Calculated properties

DFT-r2SCAN predicts that an O atom (bonded to 2 In and 1 Zn; 2.90 Å from the defect) at an O vacancy holding one H (charge -1; as H on metal; the missing O was bonded to 4 In; nearest metals In at 1.7 Å, In at 1.8 Å, In at 2.2 Å, In at 2.4 Å and Zn at 3.2 Å) in amorphous phase of In-Ga-Zn-O with 5:1:3 cation stoichiometry (remark: not checked against measurements; a learned potential made the glass; it may ionize in a larger cell; metals trap two of the electrons, and in HSE06 such forms are almost never as stable as charge +1; without the cell's charged background, about 0.2 eV higher per unit of positive charge; with the core hole its sign may differ) has an initial-state O 1s binding-energy shift (relative to its element's mean in the defect-free film) of -0.14 eV and an initial-state O 1s binding-energy shift (relative to the same atom without the defect) of -0.06 eV.
r²SCAN molecular dynamics predicts that one impact of a neutral 25 eV Ar atom on Br-terminated Si(100)-(2×1) (one Br per dimer atom) (θ$_i$ = 0°, aim point 0.1 Å off the centre of the largest gap between the top atoms, impact parameters 1.90 Å to Si (1.2 Å below the top) and 0.15 Å to Si (2.5 Å below the top), T = 0 K, depth zero at the host's topmost atom and positive inward) (remark: one trajectory, not a mean) has a kinetic energy of the slab (at 37.5 fs) of 0.32 eV, a kinetic energy of the slab (at 43.6 fs) of 0.38 eV, a kinetic energy of the slab (at 62.7 fs) of 6.95 eV, a kinetic energy of the slab (at 75.9 fs) of 13.89 eV, a kinetic energy of the slab (at 241.4 fs) of 5.76 eV and a kinetic energy of the slab (at 400 fs) of 3.66 eV.
RPBE on r²SCAN geometries predicts that ruthenium diffusion via vacancies in RhAl in Pm$\bar{3}$m (initial configuration Ru on Al site plus V(Al), ground-state pair has Ru shifted to the Rh site) (remark: the same calculation in r2SCAN missed its lab check; an upper bound) has an activation energy of diffusion at a fixed vacancy concentration of 1.86 eV.
rev-vdW-DF2 gives the reaction Pt(CH3)3(Cp)* → Pt(CH2)(CH3)2(Cp)* + H* on Si-terminated PtSi(011) (axes b < a < c) precovered with 5.7 I per nm² (1.58 nm² cell) a C-H distance in the transition state (breaking bond) of 1.94 Å, a magnitude of the transition state's imaginary frequency (rigid slab) of 142 cm-1, a net Bader charge on the adsorbate in the transition state of -0.13 e and a zero-point correction to the forward barrier of -0.14 eV.